Within HSE06 on r²SCAN geometries, an O atom (bonded to 1 In and 3 Ga at 1.94 to 2.23 Å) in amorphous In-Ga oxide (In:Ga = 1:2) (defect-free, quenched sample 3) (remark: such values missed their lab check; a learned potential made the glass) is found to have a ¹⁷O quadrupole coupling C_Q (eQV_zz/h) of 1.44 MHz. An ordered monolayer of the phosphonic acid C6H7O3P (R-PO(OH)2 → RPO3H* + ½ H2, R = phenyl) on theta-TaN(0001) terminated by Ta (molecular coverage 4.48 nm⁻², 2 per periodic cell) was studied in r²SCAN+rVV10 on rev-vdW-DF2 geometries (remark: this kind of calculation missed its lab check; such changes were mostly too negative; a packing with broken molecules is lower, so the layer may not last), where its ΔΦ equals -3.49 eV. Within RPBE//rev-vdW-DF2, CH3F adsorbed on Si/Ti-terminated C54-TiSi2(131) (axes a < b < c) (remark: the same calculation in rev-vdW-DF2 missed its lab check on binding energies) is found to have a ΔG_ads (harmonic approximation, 200 °C, 10 Pa) of 0.75 eV, a ΔG_ads (harmonic approximation, 300 °C, 10 Pa) of 0.96 eV and a ΔG_ads (harmonic approximation, 400 °C, 10 Pa) of 1.17 eV. A missing O atom in zirconium silicate in I4_1/amd, No. 141 (charge +1, spin 1/2, about Cs symmetry, nucleus: Zr with 7 O at 2.08 to 2.23 Å, 3.13 Å from the atom with the most spin) was studied in DFT-HSE06 (remark: this charge is never the stable one; the isotropic part is numerically unsure by about 3 MHz; the isotropic part lacks core polarization), where its isotropic ⁹¹Zr HFCC equals 6.46 MHz. Within r²SCAN-D4/SMD//B3LYP-D4, H3PO4-induced splitting of MoO2(OH)-OMoO2OH (MoO3 model cluster) at its Mo–O bond under aqueous conditions (1 further explicit water, etchant at 1 mol/L, an alternative to the lowest path found, a path on which the metal first binds the new group) (remark: this method missed its lab check; the metal has fewer neighbors than in many solids, so may react far more easily than its film; the metal may hold too few waters; ωB97M-V's barriers on metals are below measured ones; forms with a further bridge, which can be much lower, were left out) is found to have an effective activation Gibbs energy at 25 °C (maximum rise above the lowest preceding minimum, reactants included) of 28.9 kJ/mol. A surface Ti atom (bonded to 5 N and H; 0.1 Å below the adsorbate-free surface's top heavy atom; one of 3 alike) beside the adsorbed product of the step SiH3(NSi2H6) → SiH3* + NSi2H6* on clean TiN(100) (coverage 0.86 × 10¹⁴ cm⁻²) was studied in PBEsol ΔSCF on r²SCAN+rVV10 geometries (remark: its lab check passed, but had no case like this; the program warned about the relaxation's electronic state; its calibration, in a metal, may not carry over; the product may have lower forms), where its E_B(Ti 2p3/2) (E_F = 0, calibrated to one experimental line) equals 454.76 eV. AlSb (F-43m) with Zn on 3.12% of the Al sites (5.4×10²⁰ cm⁻³) (periodic array of neutral dopants, at the undoped r2SCAN+rVV10 lattice, no spin-orbit coupling) was studied in LAK on r²SCAN geometries (remark: not checked against measurements), where its Fermi level position below the valence band maximum of the undoped host at the same hole concentration with a jellium background equals 0.180 eV. Within DFT-r2SCAN, an O atom (of a hydroxyl; neighbours Ga at 1.87 Å (which has 4 O), In at 2.25 Å (6 O); H at 0.971 Å; 0.97 Å from the defect) at interstitial H (charge +1; as a hydroxyl; nearest metals Ga at 2.3 Å, In at 2.8 Å, Ga at 3.0 Å, Zn at 3.1 Å and Ga at 3.2 Å) in amorphous oxide with a metal composition of In:Ga:Zn = 1:4:1 (remark: such values missed their lab check; a learned potential made the glass; includes a lasting rearrangement of the glass) is found to have a ¹⁷O quadrupole coupling C_Q (eQV_zz/h) of 7.74 MHz and a η_Q of 0.65. Within DFT-r2SCAN, vacancy-mediated migration of Ag in ruthenium monosilicide in Pm-3m, No. 221 (occupying the Ru lattice site, associated with a missing Ru atom) (remark: not checked against measurements; an upper bound; activation energies built on it missed their lab check) is found to have a migration barrier in all three dimensions of 3.89 eV and a highest saddle-point energy for solute jumps, relative to the most stable solute–vacancy pair of 1.68 eV. K on Be's site in wurtzite BeO in P63mc was studied in r²SCAN with HSE06 band edges + a polaron self-interaction correction (remark: the host's gap may be too narrow; this method missed its lab check), where its (0/−1) CTL above the VBM equals 2.67 eV and its (0/−1) CTL below the CBM equals 6.90 eV. Within DFT-r2SCAN, tungsten carbide in P-6m2, No. 187 (WC-type, equibiaxial tensile strain in the (0001) plane, relaxed along the plane normal) (remark: past the first instability in r2SCAN) is found to have a strain energy E_s at biaxial strain ε = 16% of 1028.0 meV atom⁻¹, a strain energy E_s at biaxial strain ε = 18% of 1237.3 meV atom⁻¹, a strain energy E_s at biaxial strain ε = 20% of 1450.6 meV atom⁻¹ and a strain energy E_s at biaxial strain ε = 22% of 1661.5 meV atom⁻¹. Within DFT-HSE06, interstitial H near the interface of pseudomorphic In0.5Ga0.5P on GaAs(001) (0.4 Å into the GaAs from interface 1, bonded to 1 P at charge +1, bonded to 1 Ga at charge -1) (remark: one site in one model; its depth differs with its charge) is found to have a net spin magnetic moment in charge state -1 of 0.00 μ_B, a nearest-neighbor distance of the H atom, to Ga, charge state -1 of 1.693 Å and an intrinsic atomic orbital charge, H atom, q = -1 of -0.20 e. the aqueous species Ge(C4H3O5)(OH)3²⁻ (trigonal bipyramidal, singlet, ligand bound by 1 alcohol O and 1 carboxyl O; ligand, in any protonation state: L-malate) was studied in B3LYP-D4/C-PCM with no outer waters, where its distance from the most positive H to its bonded O atom equals 0.969 Å, its zero-point energy correction equals 307.9 kJ/mol and its co-ordination number of the germanium centre equals 5. Within r²SCAN+rVV10, Zn/Hf co-doped rocksalt Al0.67Sc0.33N with 2.08% Zn and 2.08% Hf on the cation sites (cell and ions relaxed to zero stress, single Al30Sc16HfZnN48 SQS cell) is found to have an effective coordination number of hafnium of 5.9, a mean Hf bond length of 2.140 Å, an effective coordination number of nitrogen of 5.8 and a mean N bond length of 2.103 Å. Sb-site Ga in BiSbTe3 in P2/m, No. 10 (ordered phase of the alloy) was studied in DFT-HSE06, where its d_min(Ga–Te), q = 0 equals 2.67 Å, its displacement of Ga from the lattice site in charge state 0 equals 0.67 Å, its d_min(Ga–Te), q = -2 equals 3.07 Å and its displacement of Ga from the lattice site in charge state -2 equals 0.01 Å. the reaction HfI4* + SiI3* → HfI3* + SiI4* on Si-terminated HfSi(210) (axes b < c < a) was studied in harmonic transition-state theory on rev-vdW-DF2 (remark: this method missed its lab check on barriers; an adsorbate has partly split; close to its periodic image, so may depend on the cell's size; the barrier may be too low, as DFT didn't follow the whole path; a much lower path may exist), where its log10 k_fwd (s⁻¹ per site, unit coverages) at 200 °C equals -2.2, its log10 k_fwd (s⁻¹ per site, unit coverages) at 300 °C equals 0.3 and its log10 k_fwd (s⁻¹ per site, unit coverages) at 400 °C equals 2.0. An O atom (bonded to 2 Ga and 2 Zn; 3.83 Å from the defect) at an O vacancy (charge +2; the missing O was bonded to 1 Ga and 2 Zn; nearest metals Zn at 1.7 Å, Ga at 2.6 Å, Zn at 3.1 Å, Zn at 3.2 Å and Ga at 3.3 Å) in amorphous Ga-Zn-O with Ga:Zn = 1:2 was studied in DFT-r2SCAN (remark: such values missed their lab check; a learned potential made the glass), where its ¹⁷O quadrupole coupling C_Q (eQV_zz/h) equals -3.94 MHz and its η_Q equals 0.84. the aqueous cleavage of the Si-H bond of SiH2(OH)-H by water (3 further explicit waters, in pure water, associative path) was studied in ωB97M-V/SMD//B3LYP-D4 (remark: this method missed its lab check; the change with temperature is unreliable), where its effective activation Gibbs energy at 80 °C (maximum rise above the lowest preceding minimum, reactants included) equals 117.2 kJ/mol, its per-bond log10 TST rate (rate in s⁻¹) in water alone at T = 80 °C equals -4.5, its effective activation Gibbs energy at 160 °C (maximum rise above the lowest preceding minimum, reactants included) equals 130.3 kJ/mol and its per-bond log10 TST rate (rate in s⁻¹) in water alone at T = 160 °C equals -2.8. Within LC-ωPBE-D3(BJ)/SMD//B3LYP-D4, Si nitride Si-N scission by H3PO4 (SiF3-N(SiH3)2 cluster, aqueous phase) (4 additional explicit H₂O, etchant at 1 mol L⁻¹, associative reaction path) (remark: this method missed its lab check; the change with temperature is unreliable; ωB97M-V's Si-N barriers are far below those from measured etch rates) is found to have a per-bond log10 TST rate (rate in s⁻¹) for 1 M etchant at T = 80 °C of 7.2 and a per-bond log10 TST rate (rate in s⁻¹) for 1 M etchant at T = 160 °C of 6.2. Within DD-RSH-CAM, Li at an interstitial site in alpha-niobium dioxide in I4_1/a, No. 88 (remark: a lower state may be missing; a less sure level; may be too deep; may be too shallow; this method missed its lab check) is found to have a (+1/0) CTL above the VBM of 1.28 eV and a (+1/0) CTL below the CBM of 0.24 eV. Within r²SCAN on HSE06 geometries, Sc on Al's site next to Zr on Al's site in wurtzite AlN in P63mc (charge 0, spin 1/2, about C1 symmetry, nucleus: Zr with 4 N at 2.04 to 2.12 Å, part of the defect and with the most spin) (remark: hardly checked against measurements for such a metal; the orbital term is left out, and may be large; the isotropic part lacks core polarization; in a test radical the isotropic part was over 25% off the all-electron value) is found to have an axial hyperfine parameter b of ⁹¹Zr (defined by A∥ = a + 2b) of -26.1 MHz. Within PBEsol ΔSCF on r²SCAN geometries, a Ge–Ge defect pair (Ge_Zr–Ge_Zr) in monoclinic zirconia (charge 0, atom: Ge with 6 O at 1.87 to 2.28 Å, part of the defect) (remark: such values missed their lab check) is found to have a Ge 2p core-level shift with respect to Ge_Zr in the 0 charge state of -0.09 eV. the bond scission of adsorbed CH2CHCO that gives CHCHCO* and H* on nickel (111) was studied in optB88-vdW//rev-vdW-DF2 (remark: the same calculation in rev-vdW-DF2 missed its lab check), where its activation energy from the adsorbed reactant equals 0.51 eV. Within harmonic transition-state theory on r²SCAN+rVV10//rev-vdW-DF2, the reaction Ru(C2H5)Cp(CO)2* → RuCp(CO)2* + C2H5* on Ru(10-11) (remark: the same calculation in rev-vdW-DF2 missed its lab check on barriers) is found to have a log10 of the forward rate constant in s⁻¹ at 200 °C of 3.0, a log10 of the forward rate constant in s⁻¹ at 300 °C of 5.0, a log10 of the forward rate constant in s⁻¹ at 400 °C of 6.4 and a log₁₀(k_−1/s⁻¹), reverse step, per site with θ = 1 for each reacting adsorbate, T = 300 °C of -8.1.